First-principles data

| Crystal | Space group | System | Functional | Result |
|---|---|---|---|---|
| ordered Hf0.5Ti0.5O2 | C2/m | +1.6% biaxial strain parallel to (001) | PET-OMAD-S (machine-learned potential) | energy relative to the unstrained cell 5.646 meV/atom; mean in-plane stress, positive in tension 4.490 GPa |
| rock-salt ZrN | Fm-3m | +3% biaxial strain in the (001) plane | MACE-MPA-0 (machine-learned potential) | energy relative to the unstrained cell 32.77 meV/atom; mean in-plane stress, positive in tension 13.21 GPa |
| BaCaPd2Si2 | Pmm2 | - | RPBE | formation energy -0.6 eV per atom |
| HfNbN2 | Imma | - | SCAN | calculated band gap 0.0 eV |